DFT results

When fcc Pt (100) on a hexagonal BeO (101̄0) substrate, lattice match 4 is calculated with r²SCAN+rVV10, the minimum atom–atom distance between film and substrate is 2.14 Å and the interface dipole is 1.18 eV. When the cubic BP (110)/cubic GaN (110) interface is calculated with r²SCAN+rVV10 with HSE06 band edges, the barrier height for holes going from the film to the substrate is 2.02 eV and the barrier height for electrons going from the substrate to the film is 0.965 eV. When Ir3Al on amorphous Al2O3 is calculated with r²SCAN with HSE06 band edges (remark: a learned potential made the glass; doubtful), the Schottky barrier to the valence band is 3.86 eV. When a tetragonal TaMoN (001) contact to hexagonal AlN (101̄0) is calculated with r²SCAN+rVV10 with HSE06 band edges (remark: this method failed a lab check: a barrier's change between two metals on one substrate), the Schottky barrier to the conduction band is 2.61 eV and the Schottky barrier to the valence band is 3.04 eV.